Computed values

compound	space group	case	method	remark	electron affinity (EA) [eV]
monoclinic AlInPSb	Cc	(010) surface, 8.5 Å thick layer	TASK	-	3.40
rhombohedral FeLa2O6Pd	R-3	(11-20) surface, 11.3 Å thick layer	DFT-HSE06	not the ground state; doubtful	4.93
orthorhombic AgBaS2ScSe	Cmcm	(110) surface, 3.8 Å thick layer	vdW-DF-C09	-	3.14
scheelite O4SrW	-	(101) surface, 4.9 Å thick layer	DFT-r2SCAN	-	1.59
rhombohedral AlBiS2	R-3m	(11-20) surface, 7.0 Å thick layer	mBEEF	-	4.47
rhombohedral AuCsF6	R-3m	(11-20) surface, 4.0 Å thick layer	PBEsol+D3	-	6.65
Ba2SeH2	P-3m1	(10-11) surface, 13.9 Å film	DFT-PBEsol	-	0.82
orthorhombic F5Rb2Ti	Immm	(100) surface, 10.0 Å thick layer	optB88-vdW	-	1.43
rhombohedral Cl6NbRb	R-3	(11-20) surface, 14.1 Å thick layer	DFT-PBEsol	-	5.30
Cl6Cu2Sn	-	palladium-for-copper substitution (Pd(Cu)) in a sheet, site fraction 1/8	HSE12s	doubtful	4.35
trigonal GeInS3	P-31m	free-standing 2D crystal, 1L	r2SCAN+D3(BJ)-ATM	-	4.40
trigonal AsGaRa	P3m1	(11-20) surface, 6.5 Å thick layer	DFT-HSE06	-	2.45
rhombohedral AsGa4InSb4	R3m	(11-20) surface, 4.3 Å thick layer	BEEF-vdW	-	4.03
BiNa3Sb2Sr3	-	(10-10)-oriented slab, with a thickness of about 14 Å, orientation given in the ordered crystal's own axes	DFT-HSE06	-	2.14
tetragonal Al2SiTe	I-42d	(110) surface, 10.5 Å thick layer	DFT-HSE06	-	4.33
monoclinic BiO6Pb2Sc	P2_1/c	(010) surface, 5.8 Å thick layer	DFT (LDA)	-	3.92